{"compound": "TiGe2 on an AlSb(110) substrate", "method": "DFT-r2SCAN", "interface energy [J/m²]": 1.15}
{"compound": "Ti3Cu4 on an AlAs(001) substrate", "method": "DFT-r2SCAN", "interface energy [J/m²]": 0.17}